First-principles data

ωB97M-V//ωB97X-D3(BJ) predicts that gas-phase ligand exchange between InF₃ and SiCl₄ to form InClF₂ and SiCl₃F has an Eckart tunnelling correction κ for the highest-energy TS at 100 °C of 1, an Eckart tunnelling correction κ for the highest-energy TS at 200 °C of 1, an Eckart tunnelling correction κ for the highest-energy TS at 300 °C of 1 and an Eckart tunnelling correction κ for the highest-energy TS at 400 °C of 1.

ωB97M-V//ωB97X-D3(BJ) predicts that SiCl(NH₂)₃ + NH₃ → Si(NH₂)₄ + HCl (gas-phase protonolysis) has an Eckart tunnelling correction κ for the highest-energy TS at 100 °C of 1, an Eckart tunnelling correction κ for the highest-energy TS at 200 °C of 1, an Eckart tunnelling correction κ for the highest-energy TS at 300 °C of 1 and an Eckart tunnelling correction κ for the highest-energy TS at 400 °C of 1.